Computed values

r²SCAN+rVV10 run on a 3-atom Ru cluster on TiN(111), with a full layer of NH in the places of the next N (remark: an idealized termination; this method missed its lab check; reactions weren't searched for, so a lower one may exist) finished: energy of the surface-bond-breaking configuration relative to the lowest-energy intact configuration = -4.08 eV
r²SCAN+rVV10 run on 4-atom Al cluster on bare C54-TiSi2(001) (remark: the thin slab distorts; the surface is metastable, as it has a lower form; this method missed its lab check; reactions weren't searched for, so a lower one may exist) finished: energy of the surface-bond-breaking configuration relative to the lowest-energy intact configuration = -0.04 eV
DFT (PBEsol) run on a 3-atom Ru cluster on θ-TaN(0001), with a full layer of NH in the places of the next N (remark: an idealized termination; the same calculation in r2SCAN+rVV10 missed its lab check; reactions weren't searched for, so a lower one may exist) finished: energy of the surface-bond-breaking configuration relative to the lowest-energy intact configuration = -2.97 eV
r²SCAN+rVV10 run on a 6-atom Nb cluster on monolayer 1T-HfS2 (remark: this method missed its lab check; reactions weren't searched for, so a lower one may exist) finished: energy of the surface-bond-breaking configuration relative to the lowest-energy intact configuration = -1.74 eV